Calculations on CdIn3GeN5 [P2_1] with an estimate of the branch point (r2SCAN) yield a branch-point energy E_BP above the valence-band edge of 1.48 eV. Calculations on the GaAs–MgSe0.1875S0.8125 heterointerface (substrate: GaAs(110)) with HSE06 with spin–orbit coupling yield a valence band offset of the first layer with respect to the second layer of 2.33 eV, a theoretical E_g(first layer) of 1.30 eV and a theoretical E_g(second layer) of 4.12 eV. Calculations on the NiAl(110)/ML PtTe2 junction with r2SCAN+rVV10 with HSE06 band edges (remark: this method failed a lab check: a barrier's change between two contacts, against spectra) yield an n-type Schottky barrier height of 0.855 eV and a p-type Schottky barrier height of -0.204 eV. Calculations on trigonal HfTe2(0001) on top of rhombohedral Al2O3(0001) with r2SCAN+rVV10 yield a minimum interfacial distance of 3.13 Å and an interface dipole (ID) of -0.531 eV. With r2SCAN, we obtain for V2SiO4 [Imma] a bulk modulus B of 188 GPa. Calculations on R-3c AlF3(01-12) on P42/mnm CoF2(100) with r2SCAN+rVV10 with HSE06 band edges yield a valence band offset of the film with respect to the substrate of -3.52 eV and a conduction band offset of the film with respect to the substrate of 2.26 eV. With r2SCAN, we obtain for Hf4Ta2AlC5 [P6_3/mmc] a bulk modulus B of 225 GPa. With r2SCAN, we obtain for YCo2B2 [I4/mmm] a magnetization M of 0.00 Bohr magnetons per atom. Calculations on trigonal SiO2(10-10) deposited on orthorhombic KO(111) with r2SCAN+rVV10 with HSE06 band edges yield a valence band offset of the film with respect to the substrate of -3.92 eV and a conduction band offset of the film with respect to the substrate of -0.298 eV. With r2SCAN with HSE06 band edges, we obtain for a Pd contact on SiGe(100) an n-type Schottky barrier height of 0.743 eV and a p-type Schottky barrier height of 0.292 eV. Calculations on In0.4375Al0.5625P/In0.25Al0.75P on In0.25Ga0.75As(001) with HSE06 with spin–orbit coupling yield a conduction band offset of the second layer with respect to the first layer of -0.134 eV, a valence band offset of the first layer with respect to the second layer of 0.00189 eV, a theoretical E_g(first layer) of 1.97 eV and a theoretical E_g(second layer) of 1.84 eV. With r2SCAN+rVV10 with HSE06 band edges, we obtain for the hexagonal WN(0001)/rhombohedral Al2O3(0001) contact (remark: this method failed a lab check: a barrier's change between two metals on one substrate) an n-type Schottky barrier height of 2.80 eV and a p-type Schottky barrier height of 5.40 eV. With r2SCAN+rVV10 with HSE06 band edges, we obtain for cubic SrF2(110) deposited on tetragonal AlInP2(100) [zincblende (110)], fit 3 a valence band offset of the film with respect to the substrate of -4.28 eV and a conduction band offset of the film with respect to the substrate of 2.61 eV. With r2SCAN+rVV10, we obtain for cubic LiI(111) on top of rhombohedral InGaZnO4(11-20) a work of separation of 0.848 J/m², a minimum interfacial distance of 1.81 Å and an interface dipole (ID) of 0.0772 eV. With r2SCAN+rVV10 with HSE06 band edges, we obtain for the fcc Rh(111)/tetragonal CuBSe2(103) contact (remark: this method failed a lab check: a barrier's change between two metals on one substrate) an n-type Schottky barrier height of 1.28 eV and a p-type Schottky barrier height of 1.07 eV. Calculations on Fm-3m KCl(100) on Fm-3m SnTe(100), fit 2 with r2SCAN+rVV10 with HSE06 band edges yield a valence band offset of the film with respect to the substrate of -3.59 eV and a conduction band offset of the film with respect to the substrate of 2.75 eV. Calculations on hexagonal ZnS(10-10) [4H polytype] deposited on orthorhombic BaZnOS(010) with r2SCAN+rVV10 with HSE06 band edges yield a valence band offset of the film with respect to the substrate of 0.370 eV and a conduction band offset of the film with respect to the substrate of 0.434 eV. With r2SCAN+rVV10 with HSE06 band edges, we obtain for cubic SrTe(100) deposited on cubic PbSe(100) a valence band offset of the film with respect to the substrate of -0.540 eV and a conduction band offset of the film with respect to the substrate of 1.35 eV. Calculations on TiO2(112) [I4_1/amd] deposited on rhombohedral SrCN2(01-12) with r2SCAN+rVV10 with HSE06 band edges yield a valence band offset of the film with respect to the substrate of -1.31 eV and a conduction band offset of the film with respect to the substrate of -2.13 eV. With r2SCAN+rVV10, we obtain for Fm-3m SrF2(110) on P213 ZrOS(110) a work of separation of 1.41 J/m², a minimum interfacial distance of 2.19 Å and an interface dipole (ID) of -2.30 eV. Calculations on orthorhombic MoO3(100) deposited on rhombohedral KErTe2(10-14) with r2SCAN+rVV10 with HSE06 band edges (remark: 4f levels left out) yield a valence band offset of the film with respect to the substrate of -3.04 eV and a conduction band offset of the film with respect to the substrate of -1.48 eV. With r2SCAN+rVV10, we obtain for cubic LuMg(110) on top of rock-salt MgO(100), fit 2 (remark: this method failed a lab check: work of separation) a work of separation of 0.894 J/m². With r2SCAN, we obtain for AuNb on a-Al2O3 (remark: a learned potential made the glass) a work function of the separated electrode of 4.39 eV and a work of separation W_sep without relaxation of 0.846 J/m². With HSE06, we obtain for Hg5Al2Te8 [I-4m2] a theoretical bandgap energy of 1.10 eV.